Calculated properties

[r2SCAN+rVV10//rev-vdW-DF2] cyclo[CCCH2CH2CCHCH2CH2]* + * → cyclo[CCCH2CH2CCCH2CH2]* + H* over Ir(100) (remark: not checked against measurements): energy of reaction with all species adsorbed separately = -0.53 eV
[HSE06 on r2SCAN geometries] amorphous In-Zn-O with In:Zn = 2:1, In atom (bonded to 6 O; 2.64 Å from the defect) at interstitial H (charge +1; as a hydroxyl; nearest metals Zn at 2.4 Å, In at 2.5 Å, In at 2.6 Å, In at 2.7 Å and Zn at 2.8 Å) (remark: such values missed their lab check, which had only other elements; a learned potential made the glass): ¹¹⁵In NQCC (C_Q) = -302 MHz
[DFT-r2SCAN] amorphous In-Ga-Zn oxide (In:Ga:Zn = 2:1:3), Zn atom (bonded to 4 O; 3.02 Å from the defect) at interstitial H (charge +1; as a hydroxyl; nearest metals Zn at 2.4 Å, In at 2.7 Å, In at 2.7 Å, Zn at 2.9 Å and Zn at 3.0 Å) (remark: such values missed their lab check; a learned potential made the glass): ⁶⁷Zn quadrupolar coupling constant C_Q = 32.0 MHz, EFG asymmetry parameter η = 0.57
[DFT-r2SCAN] O-vacancy hopping along the (101) twin boundary in monoclinic HfO2, charge 0 (remark: this method missed its lab check; not relaxed in its magnetic state; a lower path may exist): migration energy barrier in the [010] direction = 2.87 eV, lowest-direction migration energy relative to bulk = 0.92 eV, migration barrier in the easiest direction minus the bulk's, plus the segregation energy = 0.09 eV